DFT results

Q: What does hybrid DFT (HSE06) give for LiMn2Cr3O8 in R3m?
A: The calculated bandgap energy is 2.33 eV.

Task: estimate the DFT (r2SCAN) result for MnPd8Sn2 in Immm.
Answer: calculated bandgap energy 0.00 eV

Task: estimate the DFT (r2SCAN) result for NiPdAs in P4/nmm.
Answer: calculated bandgap energy 0.00 eV

Q: What does hybrid DFT (HSE06) give for AgSbOS in Pbcm?
A: The calculated bandgap energy is 2.26 eV.